DFT results

We ran r2SCAN meta-GGA on the (1 2 0) surface of AlNbO3 (space group Pca2_1) and found that its surface energy γ is 1.59 J/m^2.
When the (01-11) surface of Zr2Nb (space group P-3m1) is calculated with r2SCAN meta-GGA, the surface energy γ is 1.58 J/m^2.
When the (3 1 1) surface of KBaYWO6 (space group F-43m) is calculated with r2SCAN meta-GGA (remark: may be polar), the surface energy γ is 1.37 J/m^2.
When the (2 1 1) surface of TaMn (space group Pm-3m) (no spin) is calculated with DFT (PBEsol), the surface energy γ is 3.52 J/m^2.
When the (01-12) surface of ScInO3 (space group R-3) is calculated with r2SCAN meta-GGA, the surface energy γ is 1.33 J/m^2.
We ran r2SCAN meta-GGA on the (0 1 1) surface of La2SiO5 (space group P2_1/c) and found that its surface energy γ is 0.94 J/m^2.
We ran r2SCAN meta-GGA on the (3 1 0) surface of BaPd4Sb4 (space group I4/m) and found that its surface energy γ is 0.53 J/m^2.
We ran r²SCAN+rVV10 on the (1 0 1) surface of Ag3SnGe3SiP6 (space group Fmm2) and found that its surface energy γ is 1.02 J/m^2.
When the (010) surface of Ca2Cu3Zn8Al6 (space group Cmcm) is calculated with r2SCAN meta-GGA, the surface energy γ is 1.24 J/m^2.
When the (0001) surface of ternary skutterudite Ge3Ir2Se3 (space group R-3) is calculated with r²SCAN+rVV10, the surface energy γ is 1.26 J/m^2.
When the (1 0 1) surface of TaNiIr (space group Pnma) (no spin) is calculated with r2SCAN meta-GGA, the surface energy γ is 2.65 J/m^2.
When the (2 1 1) surface of chalcopyrite CdGeAs2 (space group I-42d) is calculated with r²SCAN+rVV10, the surface energy γ is 0.78 J/m^2.
When the (0001) surface of CaHfGe2S6 (space group R3) is calculated with r2SCAN meta-GGA, the surface energy γ is 0.04 J/m^2.
We ran r²SCAN+rVV10 on the (10-17) surface of YBiTe3 (space group R-3m) and found that its surface energy γ is 0.56 J/m^2.
We ran r2SCAN meta-GGA on the (100) surface of Sr6La2Al4O15 (space group C2) (remark: perhaps lowered by a distortion) and found that its surface energy γ is 1.03 J/m^2.
When the (2-1-12) surface of LiSrAsO4 (space group P31c) is calculated with r2SCAN meta-GGA, the surface energy γ is 0.87 J/m^2.